Calculated properties

Calculations on Fe diffusing by the vacancy mechanism in RuTi (Pm3̄m) (substituting for Ru, as a complex with a vacant Ru site) with r2SCAN meta-GGA (remark: not checked against measurements) yield a solute–vacancy binding energy (positive = attractive) of 0.04 eV.